Calculated properties

* CdSe (P6_3mc, #186), wurtzite, (0001)[1-100] shear, all other stress components relaxed: r²SCAN d(Cd–Se) of the most stretched bond at shear strain γ = 0% 2.659 Å, d(Cd–Se) of the most stretched bond at shear strain γ = 1.4% 2.659 Å, d(Cd–Se) of the most stretched bond at shear strain γ = 3.5% 2.660 Å, d(Cd–Se) of the most stretched bond at shear strain γ = 7% 2.663 Å, d(Cd–Se) of the most stretched bond at shear strain γ = 10.5% 2.668 Å, d(Cd–Se) of the most stretched bond at shear strain γ = 14% 2.677 Å